Relaxed structures from a DFT study of interstitial H near the interface of Al2O3 on In-terminated InAs(001)

They can include metastable forms and reference structures, such as a clean host or a free molecule. Learned potentials proposed many of the starting structures, and made any amorphous part.

A periodic cell (Al124As80H5In96O208, charge -1), relaxed in HSE06:
513
Lattice="12.2171 12.2171 0 -12.2171 12.2171 0 -0.1269 -0.2775 28.9809" pbc="T T T"
In 3.32 17.727 0.094
In 2.661 12.371 0.342
In -9.55 12.868 0.319
In -5.858 8.745 0.414
In -0.204 8.986 0.505
In -3.189 6.175 0.624
In 6.256 8.731 0.56
In 6.136 15.244 0.597
In -2.829 11.719 0.741
In 9.268 11.774 0.656
In -3.194 18.467 0.671
In -0.223 21.309 0.711
In -6.045 15.38 0.762
As 1.771 3.128 1.075
As 1.423 16.467 1.51
As 4.376 7.247 1.599
As -10.652 10.769 1.714
As 4.497 19.609 1.664
As 1.489 10.558 1.827
As -7.446 13.526 1.942
As -1.441 13.603 1.875
As 10.689 13.555 1.886
As 4.392 13.724 1.857
As -4.722 10.518 2.024
As 7.393 10.613 1.991
As 7.549 16.83 2.1
As -1.518 7.451 2.155
As -4.582 16.894 2.223
As -1.601 19.754 2.264
H 1.154 5.024 2.607
In 3.15 8.95 3.216
In 3.033 21.315 3.171
In 0.104 18.096 3.285
In 5.923 12.199 3.44
In -9.074 15.035 3.368
In -3.004 15.173 3.435
In 2.883 15.233 3.366
In 9.159 15.183 3.356
In 0.044 24.324 3.411
In 5.88 6.189 3.476
In -3.102 9.021 3.48
In 8.991 9.14 3.539
In 0.046 12.07 3.454
In 5.943 18.303 3.497
In 0.079 5.976 3.562
In -6.063 12.096 3.586
As 1.563 19.744 4.789
As 4.433 4.519 4.931
As 1.556 7.64 4.949
As -7.709 10.523 4.901
As 4.478 10.556 4.896
As 10.646 10.641 4.942
As -10.71 13.666 4.939
As 7.57 13.679 4.882
As -1.456 16.677 4.924
As 4.429 16.705 4.938
As -1.565 4.45 4.956
As -4.68 7.552 4.994
As 7.503 7.577 5.024
As -1.568 10.598 4.958
As -4.54 13.677 4.999
As 1.49 13.654 4.96
In -0.049 21.214 6.344
In -3.133 5.963 6.428
In -9.22 12.081 6.415
In 3 12.085 6.442
In 9.076 12.144 6.443
In -6.197 15.204 6.41
In 6.023 15.173 6.415
In -3.101 18.207 6.373
In -0.062 2.938 6.467
In 2.95 6.048 6.498
In -6.181 9.072 6.495
In -0.032 9.064 6.465
In 6.011 9.119 6.51
In -3.068 12.109 6.513
In -0.048 15.132 6.499
In 2.977 18.268 6.471
As -1.594 7.492 7.943
As -7.689 13.618 7.933
As -4.643 16.708 7.93
As -1.59 19.72 7.92
As 1.449 22.765 7.903
As 1.434 4.475 7.997
As 4.537 7.533 8.014
As -4.645 10.596 8.008
As 1.467 10.603 7.988
As 7.557 10.635 8.012
As -1.579 13.642 8.035
As 4.531 13.616 7.956
As 10.601 13.65 7.98
As 1.463 16.694 7.983
As 7.548 16.681 7.959
As 4.551 19.73 8.008
In -9.197 9.094 9.438
In -0.092 24.283 9.426
In -0.136 5.949 9.523
In -3.124 9 9.471
In 3.025 9.097 9.486
In -6.18 12.134 9.516
In -0.064 12.089 9.517
In -9.239 15.133 9.453
In 2.99 15.134 9.468
In -3.162 15.176 9.482
In 9.062 15.172 9.499
In -6.158 18.196 9.512
In -0.135 18.159 9.481
In 6.05 18.166 9.533
In -3.132 21.244 9.452
In 6.032 12.142 9.564
As 1.494 19.703 10.844
As 1.487 7.503 10.897
As 1.412 1.395 10.967
As -4.622 7.472 11.033
As -1.591 10.528 10.979
As -7.732 10.623 11.024
As 10.613 10.562 10.963
As 1.445 13.634 11.018
As -4.671 13.683 11.039
As -7.706 16.62 10.996
As 4.532 16.589 11.021
As -4.634 19.724 11.029
As -1.653 4.415 11.103
As 4.476 10.635 11.078
As 7.548 13.699 11.076
As -1.644 16.633 11.069
In 0.025 21.233 12.34
In 2.949 5.966 12.431
In 0.03 9.025 12.426
In -3.124 12.082 12.448
In 2.939 18.158 12.388
In -6.2 9.013 12.475
In 6.012 9.029 12.523
In 9.102 12.113 12.489
In -9.265 12.183 12.541
In -0.121 2.821 12.576
In 2.931 12.175 12.619
In -6.231 15.138 12.621
In -0.125 15.057 12.574
In -3.121 18.214 12.598
In -3.127 5.991 12.656
In 6 15.138 12.693
As -1.384 7.489 13.948
As -4.725 10.64 13.916
As -1.379 19.714 13.871
As 4.359 19.737 13.871
As 1.423 4.433 13.994
As 4.389 7.509 13.954
As 7.487 10.676 13.952
As 1.452 16.636 13.976
As 1.421 22.781 13.956
As 1.349 10.626 14.053
As -1.585 13.441 14.132
As 10.65 13.457 14.197
As -7.765 13.601 14.194
As -4.772 16.752 14.156
As 7.435 16.769 14.24
As 4.432 13.62 14.26
In 9.217 9.139 15.108
In -3.021 9.153 15.173
In -3.494 14.771 15.285
In 8.747 14.802 15.385
In 3.175 3.265 15.52
In -9.286 9.127 15.515
In 2.923 9.161 15.525
In 0.016 18.165 15.495
In -0.018 5.913 15.586
In 3.131 15.487 15.607
In 5.626 18.235 15.621
H -4.016 19.951 15.583
In 5.762 5.985 15.651
H -3.96 7.689 15.666
In -6.351 11.842 15.672
In 5.862 11.882 15.723
In -0.204 23.876 15.691
In -0.302 11.778 15.833
O -5.043 13.508 15.955
O 7.194 13.535 16.013
O -7.479 10.064 16.096
O 4.73 10.068 16.145
O -1.237 22.132 16.223
O -1.25 9.935 16.282
O 4.027 4.983 16.48
O 3.952 17.229 16.526
O -1.321 17.294 16.673
O -1.292 5.15 16.9
O -5.845 7.521 16.894
O 6.403 7.54 16.928
O 1.41 6.668 17.005
O 1.364 18.937 16.956
O 3.77 19.9 17.067
O 3.786 7.666 17.197
Al -7.06 8.742 17.195
Al 5.162 8.736 17.229
O 1.26 12.245 17.205
O -11.069 12.289 17.21
O 2.388 2.606 17.338
O -3.977 9.784 17.251
O 8.417 9.77 17.307
O -3.246 14.838 17.314
O 2.301 14.801 17.393
O 8.909 14.889 17.432
O 1.735 9.563 17.465
O -2.476 19.889 17.515
O 1.762 21.841 17.456
Al 3.058 6.057 17.558
O -2.491 7.724 17.633
Al -4.286 8.041 17.571
Al 7.968 8.053 17.583
O -0.796 13.709 17.614
O -4.088 17.48 17.649
Al -2.451 18.112 17.625
Al 2.991 18.328 17.62
Al -4.998 13.512 17.715
O -0.756 1.836 17.793
Al -1.468 9.163 17.847
Al 7.254 13.563 17.777
Al -1.569 21.428 17.801
Al 0.922 1.682 17.931
O -4.048 5.345 17.944
Al -2.414 5.965 17.867
O -6.228 12.237 17.901
O 6.019 12.264 17.935
Al 0.884 13.811 17.963
Al 1.339 8.021 18.148
Al 1.303 20.293 18.096
Al -10.371 11.143 18.361
Al 1.881 11.081 18.352
O -3.59 12.619 18.368
O 8.663 12.688 18.446
Al -4.013 15.942 18.443
Al -3.585 10.9 18.524
Al 8.678 10.969 18.546
O -6.572 9.589 18.613
O 5.761 9.6 18.598
Al -2.26 13.884 18.574
O -5.534 14.993 18.582
Al 8.187 15.975 18.607
Al 9.989 13.985 18.706
O 6.702 14.98 18.741
O -1.825 10.604 18.803
O 10.434 10.685 18.791
O -0.253 20.708 18.837
O -0.228 8.405 18.92
O 3.442 11.385 18.908
O -8.803 11.508 18.869
Al 2.938 3.132 18.957
O 2.631 4.875 18.952
Al -7.143 11.21 18.981
Al 5.122 11.202 18.997
Al 2.78 15.31 19.042
O 2.546 17.053 18.964
O 2.451 19.519 19.214
O 7.616 7.645 19.323
O -4.702 7.721 19.292
O -6.695 17.348 19.35
O 2.393 7.353 19.376
O 5.501 17.337 19.386
O -2.302 18.057 19.375
O 1.595 2.143 19.589
O -2.17 5.955 19.615
O 1.429 14.303 19.64
O -3.099 15.122 19.737
O -11.436 11.545 19.846
O 0.785 11.465 19.817
O -2.977 3.07 19.866
Al -5.818 6.468 19.873
Al 6.359 6.487 19.903
O 8.014 10.236 19.948
Al -6.411 15.749 19.933
O -4.215 10.212 19.974
Al 5.703 15.739 19.999
Al -1.018 11.465 20.109
Al 11.197 11.522 20.141
O 4.148 14.833 20.074
O -7.976 14.863 20.072
Al -5.68 9.114 20.184
Al 6.565 9.173 20.222
O -1.57 13.12 20.181
O -0.756 15.681 20.169
O 0.199 18.457 20.21
O 5.277 7.821 20.342
O 10.624 13.164 20.289
Al 1.975 5.704 20.432
O 0.243 6.14 20.411
O -6.959 7.758 20.357
Al -1.119 17.319 20.414
Al 1.862 17.871 20.407
O -0.641 3.38 20.548
Al -0.623 20.071 20.476
Al 3.547 20.071 20.494
Al -1.081 5.011 20.59
Al -0.594 7.784 20.581
Al 3.569 7.91 20.564
Al -3.225 18.941 20.658
O -6.694 10.739 20.773
O 5.553 10.77 20.761
O -2.346 20.462 20.806
Al -3.128 6.565 21.023
Al 0.888 2.808 21.056
O -2.332 8.128 21.077
O -9.278 9.384 21.071
Al 0.532 14.975 21.131
O 3.01 9.422 21.244
Al -2.151 14.553 21.174
O -4.745 18.281 21.214
O -4.763 6.04 21.268
Al 1.588 12.119 21.322
Al -2.117 2.383 21.369
Al -3.329 9.715 21.446
Al 8.912 9.773 21.411
Al -10.672 12.155 21.381
O -5.422 15.778 21.383
O 3.122 6.509 21.527
O -1.655 10.551 21.497
O 10.579 10.563 21.515
O -8.921 12.324 21.538
O -6.224 13.261 21.506
O 6.554 15.812 21.528
O 1.508 16.445 21.547
O 3.006 18.707 21.49
O 1.822 4.212 21.584
O 3.331 12.274 21.57
Al -7.92 13.831 21.615
O 5.901 13.362 21.726
Al 4.195 13.878 21.664
O -2 18.017 21.763
O -4.886 8.768 21.934
O 7.387 8.781 21.922
Al -8.18 10.63 21.873
Al 4.118 10.665 21.919
O 0.251 20.538 21.881
O -2.095 5.408 21.988
O 0.304 8.283 21.962
O 0.834 1.393 22.084
O 0.958 13.523 22.1
Al -5.688 11.703 22.233
Al 6.599 11.841 22.308
O -3.389 13.9 22.304
O 8.768 13.857 22.29
O 0.843 10.913 22.379
O -3.995 11.131 22.406
O 8.24 11.165 22.36
Al -5.11 14.386 22.442
O 0.824 23.142 22.399
Al 1.684 9.349 22.486
O -0.947 14.973 22.48
Al 1.699 21.54 22.462
Al -5.077 17.26 22.635
Al -5.28 5.074 22.697
Al 7.117 14.549 22.695
Al 4.123 6.396 22.949
O 3.635 14.931 22.9
O -6.88 17.367 22.875
O -1.216 2.996 22.984
Al -0.784 10.756 23.037
O -8.079 14.818 23.009
O 5.158 17.344 23.032
Al 3.926 18.595 22.983
O -7.409 7.838 23.147
Al -0.789 22.989 23.063
O 4.873 7.92 23.172
O -6.97 11.046 23.204
O 5.361 10.967 23.183
O -9.237 10.238 23.324
O -3.487 16.74 23.319
Al 1.364 16.782 23.315
Al 1.717 4.604 23.381
O 0.314 5.621 23.434
Al -5.702 8.059 23.353
Al 6.585 8.125 23.381
Al -3.238 12.428 23.403
Al 8.975 12.42 23.43
O 0.04 17.902 23.407
O -4.15 3.932 23.466
O -1.38 12.393 23.501
O 10.843 12.428 23.47
Al -1.833 17.517 23.51
Al -0.148 1.677 23.603
Al -1.428 4.962 23.614
O 2.993 10.415 23.606
Al -0.072 13.8 23.567
Al -0.071 19.769 23.568
O -5.116 12.902 23.681
Al 0.107 7.474 23.793
O 1.813 8.251 23.813
O 7.197 12.837 23.821
O 1.695 20.336 23.769
O -4.974 6.521 23.947
O -5.467 15.442 23.903
Al 4.617 15.899 23.922
O -4.965 18.794 23.949
Al -7.213 15.975 23.95
O 2.73 17.702 24.048
O 3.063 5.552 24.107
O -0.684 21.577 24.142
O 1.188 3.151 24.197
O -1.601 6.736 24.243
O -0.736 9.431 24.167
O 6.047 14.935 24.215
O 0.954 15.348 24.246
O -1.723 19.175 24.3
Al -8.244 11.084 24.415
Al 4.242 11.312 24.45
O -5.648 9.008 24.907
O 8.935 11.336 24.946
Al -3.841 15.891 24.859
O 6.588 9.071 24.969
O -3.445 11.496 25.019
Al -3.867 3.63 25.148
Al 2.607 9.202 25.091
O -8.737 12.547 25.074
O 4.458 12.875 25.103
O 0.541 0.959 25.159
O -2.16 4.241 25.243
O 0.609 13.108 25.218
O -2.093 16.454 25.208
Al 6.412 13.505 25.325
Al 2.299 20.953 25.332
Al -5.37 13.256 25.368
Al -4.78 10.381 25.515
Al 7.49 10.471 25.544
O -7.463 16.62 25.608
O 4.425 16.694 25.582
O 0.413 7.615 25.661
O -3.861 14.225 25.697
Al -4.994 18.54 25.716
Al 1.318 2.451 25.779
Al 3.824 5.997 25.806
Al -4.871 6.39 25.764
O 3.495 7.828 25.82
O -8.094 9.952 25.762
O 4.199 10.175 25.792
Al 1.29 14.669 25.83
Al 3.263 18.014 25.753
O 3.568 19.765 25.775
Al -0.28 9.348 25.89
O 8.13 14.244 25.895
Al -0.266 21.536 25.903
O 1.419 22.447 25.859
Al -1.676 6.919 25.975
O 1.364 10.22 26.011
Al -1.943 19.103 26.017
O 0.828 20.064 26.046
Al -7.057 8.387 26.122
Al 5.149 8.489 26.112
O -5.915 11.647 26.08
O -6.661 14.22 26.063
O -4.827 16.798 26.08
O -4.971 4.612 26.165
O 6.443 11.727 26.234
O 5.61 6.777 26.282
Al -11.513 11.801 26.269
O -3.397 7.069 26.424
Al 0.614 11.826 26.442
Al -8.227 13.481 26.384
O -0.842 23.169 26.37
O -0.946 11.027 26.452
Al 9.699 11.213 26.543
O -3.612 19.315 26.487
O -6.283 6.913 26.588
Al -2.638 11.295 26.618
Al 4.079 13.575 26.671
O 2.736 14.559 26.689
O -9.409 14.703 26.675
Al -1.257 16.305 26.736
Al -1.267 4.073 26.784
O 5.614 14.434 26.781
Al -6.223 15.851 26.807
Al 5.642 16.231 26.759
O -1.531 20.622 26.823
O 0.219 3.154 26.927
O 2.423 5.606 26.918
O -0.682 5.724 26.941
O -1.484 8.46 26.875
O -3.804 9.954 26.902
O 8.443 9.994 26.947
O -0.779 18.012 26.886
Al -7.277 10.928 27.049
O 0.231 15.419 26.988
Al 0.917 6.629 27.065
Al 5.117 10.96 27.131
O 2.236 17.846 27.175
Al 0.744 18.866 27.34
Al -3.496 14.229 27.475
Al 8.689 14.018 27.586
Al -3.079 8.555 27.699
O -6.725 9.404 27.688
O 5.538 9.356 27.696
O -8.143 12.272 27.732
O 9.504 12.452 27.727
O -2.147 2.894 27.774
O 4.038 12.154 27.788
O -3.11 12.517 27.795
O -11.284 12.587 27.817
O -2.079 15.164 27.841
Al -3.112 20.819 27.781
O 0.932 12.625 28.015
O -5.026 14.842 28.021
In 2.916 4.018 28.183
H -2.805 5.11 28.177
H -2.782 17.407 28.238
O -7.23 16.174 28.26
O 0.985 7.632 28.437
O 5.005 16.5 28.394
In -0.407 1.869 28.635
In -0.182 14.403 28.82
O -4.13 7.734 28.893
O -2.115 9.743 28.904
O 7.563 13.911 28.864
O 0.812 19.578 28.878
O -4.21 19.99 28.945
O -2.129 21.936 28.947
